Calculated properties

| compound | system | theory | remark | thermochemical reaction threshold ΔE(0 K) [eV] |
|---|---|---|---|---|
| gas-phase dissociative electron attachment e⁻ + MoCl3(NCMe) → MoCl3⁻ + MeCN | NCMe: acetonitrile | CCSD(T)//ωB97X-D3(BJ) | not checked against measurements | -1.73 |
| gas-phase dissociative ionization e⁻ + AsMe2(SiMe3) → AsMe(SiMe3) + CH3⁺ + 2 e⁻ | - | PBE0-D3(BJ)//ωB97X-D3(BJ) | not checked against measurements | 12.62 |
| gas-phase ion-pair formation e⁻ + SeH(OSiMe3) → Se(OSiMe3)⁺ + H⁻ + e⁻ | - | CCSD(T)//ωB97X-D3(BJ) | not checked against measurements | 10.36 |
| gas-phase dissociative electron attachment e⁻ + SbMe2(NiPr2) → SbMe(NiPr2)⁻ + CH3 | - | r²SCAN-D4//ωB97X-D3(BJ) | not checked against measurements | 1.30 |
| the gas-phase dissociative electron attachment e⁻ + SiCl3(hmds) → SiCl2(hmds)⁻ + Cl | hmds: bis(trimethylsilyl)amido | ωB97M-V//ωB97X-D3(BJ) | not checked against measurements | 2.29 |
| gas-phase DI process e⁻ + Cr(C$_{2}$H$_{4}$)(CO)$_{5}$ → 2e⁻ + Cr(C$_{2}$H$_{4}$)(CO)$_{4}$⁺ + CO | - | r²SCAN-D4//ωB97X-D3(BJ) | not checked against measurements; the double hybrid and the other functionals disagree; a ground state's spin is unsure | 9.66 |
| gas-phase dissociative electron capture by [ScCl$_{3}$(thf)] producing a free Cl atom and [ScCl$_{2}$(thf)]⁻ in the form of a weakly bound ion–molecule complex | thf: tetrahydrofuran | ωB97M-V//ωB97X-D3(BJ) | not checked against measurements; spin-contaminated | 5.03 |
| gas-phase dissociative ionization e⁻ + InMe2(iPr-amd) → InMe2 + iPr-amd⁺ (rearranged) + 2 e⁻ | iPr-amd: N,N'-diisopropylacetamidinato | r²SCAN-D4//ωB97X-D3(BJ) | not checked against measurements | 9.20 |
| gas-phase dissociative ionization e⁻ + Ni(CO)2(NCMe) → Ni(CO)2⁺ + MeCN + 2 e⁻ | NCMe: acetonitrile | r²SCAN-D4//ωB97X-D3(BJ) | not checked against measurements | 9.60 |
| gas-phase dissociative ionization of SnF[N(SiMe3)2] by electron impact into SnF⁺, neutral N(SiMe3)2 and 2 electrons | hmds: bis(trimethylsilyl)amido | PBE0-D3(BJ)//ωB97X-D3(BJ) | not checked against measurements | 10.76 |
| gas-phase dissociative attachment (e + TiF$_{4}$(PH$_{3}$) → PH$_{3}$ + TiF$_{4}$⁻) | - | CCSD(T)//ωB97X-D3(BJ) | not checked against measurements; some of this molecule's thresholds have a large triples correction | -1.42 |
| neutral loss of CO on electron ionization of gas-phase Mn(SiH$_{3}$)(CO)$_{5}$ (giving rearranged Mn(SiH$_{3}$)(CO)$_{4}$⁺ + 2e⁻) | - | ωB97M-V//ωB97X-D3(BJ) | not checked against measurements; far from the other functionals | 9.23 |
| gas-phase dissociative ionization e⁻ + FeCp(OH) → FeCp + OH⁺ + 2 e⁻ | - | CCSD(T)//ωB97X-D3(BJ) | not checked against measurements; a ground state's spin is unsure | 17.50 |
| the gas-phase ion-pair formation e⁻ + NbF5(NCMe) → NbF5⁻ + MeCN⁺ + e⁻ | NCMe: acetonitrile | PBE0-D3(BJ)//ωB97X-D3(BJ) | not checked against measurements | 10.80 |
| the gas-phase dissociative electron attachment e⁻ + Hf(OMe)4(NMe3) → Hf(OMe)3(NMe3)⁻ + OCH3 | - | ωB97M-V//ωB97X-D3(BJ) | not checked against measurements | 5.32 |
| gas-phase dissociative ionization e⁻ + LaCl3(NMe3) → LaCl3⁺ + NMe3 + 2 e⁻ | - | r²SCAN-D4//ωB97X-D3(BJ) | not checked against measurements | 11.31 |
| gas-phase ion-pair formation e⁻ + Zr(OMe)4(NCMe) → Zr(OMe)3(NCMe)⁺ + OCH3⁻ + e⁻ | NCMe: acetonitrile | PBE0-D3(BJ)//ωB97X-D3(BJ) | not checked against measurements | 7.17 |
| the gas-phase dissociative ionization e⁻ + GaCl2(hmds) → GaCl(hmds)⁺ + Cl + 2 e⁻ | hmds: bis(trimethylsilyl)amido | r²SCAN-D4//ωB97X-D3(BJ) | not checked against measurements | 10.77 |
| gas-phase electron-impact dissociative ionization ZrCl$_{3}$(NiPr$_{2}$) + e⁻ → ZrCl$_{2}$(NiPr$_{2}$)⁺ (rearranged) + Cl + 2e⁻ | - | PBE0-D3(BJ)//ωB97X-D3(BJ) | not checked against measurements | 11.28 |
| gas-phase dissociative electron attachment e⁻ + VH(vinyl)3 → V(vinyl)3 + H⁻ | - | PBE0-D3(BJ)//ωB97X-D3(BJ) | not checked against measurements | 1.27 |
| gas-phase ion-pair formation e⁻ + GeCl2(NMe2) → GeCl2⁻ + NMe2⁺ (rearranged) + e⁻ | - | r²SCAN-D4//ωB97X-D3(BJ) | not checked against measurements | 5.73 |
| gas-phase ion-pair formation e⁻ + PtCl2(PMe3) → PtCl(PMe3)⁺ + Cl⁻ + e⁻ | - | B2GP-PLYP-D3(BJ)//ωB97X-D3(BJ) | not checked against measurements | 7.45 |
| the gas-phase dissociative electron attachment e⁻ + Co(MeCp)(C4H6) → Co(C4H6) + MeCp⁻ | ligand: butadiene | r²SCAN-D4//ωB97X-D3(BJ) | not checked against measurements; the double hybrid and the other functionals disagree; a ground state's spin is unsure | 2.68 |
| gas-phase dissociative electron attachment e⁻ + LaCl2(OEt) → LaCl(OEt) + Cl⁻ | - | ωB97M-V//ωB97X-D3(BJ) | not checked against measurements | 1.81 |